DFT results

According to DFT (LDA), Cs2Sn2Br3I3 [Pmmm] has a bulk modulus K of 22 GPa.

At the DFT (PBEsol) level, HfMo2N3 [P-6m2] (under biaxial strain of -2.4% in the (0001) plane) shows an average volume per atom of 10.0 Å^3/atom.

According to LAK, ZnMnTe2 [Pmmm] has a net spin moment of 0.00 μB per atom.

At the SevenNet-0 (machine-learned potential) level, ThRh2 [Fd-3m] shows an E_form of -0.85 eV/atom.

According to DFT (PBEsol), In2PSb [P3m1] has a polycrystalline shear modulus in the Voigt-Reuss-Hill approximation of 23.05 GPa, a Young's modulus E in the Hill approximation of 60.10 GPa, a C11 of 82.78 GPa, a C12 of 38.51 GPa, a C13 of 28.67 GPa and a C33 of 103.2 GPa.

According to DFT (PBE), Mo6GaAs [Pm-3] (under biaxial strain of -1% in the (001) plane) has a strain energy of 4.624 meV atom⁻¹ and an average in-plane stress (tensile positive) of -4.748 GPa.

At the DFT (r2SCAN) level, Ge2VSbTe5 [P3m1] (under biaxial strain of -0.8% in the (0001) plane) shows a net spin moment of 0.24 μB per atom.

At the rev-vdW-DF2 level, As2AlB3N6 [P3m1] (under 4 GPa pressure) shows a density of states within about 0.4 eV of the Fermi energy of 0.198 states/eV per atom.

According to DFT (r2SCAN), ThNi2Ge2 [I4/mmm] (under biaxial strain of -0.75% in the (001) plane) (remark: without LO-TO splitting) has a highest optical phonon frequency at Γ of 254 1/cm.

At the PET-MAD-S 1.6+D3(BJ) (machine-learned potential) level, Hf2ZrS2Se4 [Cm] shows a polycrystalline shear modulus in the Voigt-Reuss-Hill approximation of 21.38 GPa, a Young's modulus E in the Hill approximation of 52.90 GPa and a νH of 0.237.

At the DFT (PBE) level, ZrTaTi6Si8 [Pmm2] (remark: doubtful: it includes the strain energy of another functional's geometry) shows an E_form of -0.48 eV/atom.

According to RPBE, Ag3HBr2 [P-3m1] has a harmonic mean of the directional hole effective masses of 0.331 mₑ.

According to DFT (PBE), Li6CTe [P-6m2] has an E_form of -0.12 eV/atom.

According to hybrid DFT (HSE06), a two-dimensional structure of chromium(III) iodide has an ionisation energy of 6.46 eV.

At the DFT (PBEsol) level, In3SbBi2 [Pmm2] (+2% (001) biaxial strain, out-of-plane dimension fixed) shows a theoretical band-gap energy of 0.00 eV.

At the DFT (LDA) level, MgHgSe2 [R3m] (-2% biaxial strain in the (10-10) plane) shows a strain energy of 4.561 meV atom⁻¹ and an average in-plane stress (tensile positive) of -1.327 GPa.